{"compound": "RbTlI2", "space_group": "R3m", "system": "Hg substituting for Tl, 1 in 7", "method": "r²SCAN+rVV10", "net spin moment of the cell [μB]": 1, "largest spin moment on one atom [μB]": 0.441}
{"compound": "ZnTe", "space_group": "F4̄3m", "system": "Mn atom occupying a Zn lattice site, 1 of 16 replaced", "method": "PBEsol", "net spin moment of the cell [μB]": 5, "largest spin moment on one atom [μB]": 4.220}
{"compound": "Sr₆SiSn₂", "space_group": "P31m", "system": "neutral Sn vacancy, periodic cell with 27 atoms", "method": "mBEEF", "net spin moment of the cell [μB]": 2, "largest spin moment on one atom [μB]": 0.052}
{"compound": "RhK₄O₅", "space_group": "I4", "system": "neutral interstitial Cu atom, periodic cell with 30 atoms", "method": "r2SCAN", "net spin moment of the cell [μB]": 8, "largest spin moment on one atom [μB]": 1.243}
{"compound": "HfNAt", "system": "O atom occupying a N lattice site in a sheet, 1 of 8 replaced", "method": "HSE06", "remark": "doubtful", "net spin moment of the cell [μB]": 0.000, "largest spin moment on one atom [μB]": 0.000}
{"compound": "delafossite CuScO₂", "space_group": "R3̄m", "system": "Gd atom occupying a Sc lattice site, 1 of 7 replaced", "method": "mTASK", "net spin moment of the cell [μB]": 7, "largest spin moment on one atom [μB]": 6.751}
{"compound": "CuLuSrSe₃", "space_group": "Cmcm", "system": "Zr atom occupying a Lu lattice site, 1 of 6 replaced", "method": "vdW-DF2", "net spin moment of the cell [μB]": 0.999, "largest spin moment on one atom [μB]": 0.521}
{"compound": "chalcopyrite AlCuTe₂", "system": "Hf atom occupying a Cu lattice site, 1 of 10 replaced", "method": "PBEsol", "remark": "doubtful: the moment doesn't fit the electron count, so bands are partly filled on this k-mesh", "net spin moment of the cell [μB]": 2.499, "largest spin moment on one atom [μB]": 0.852}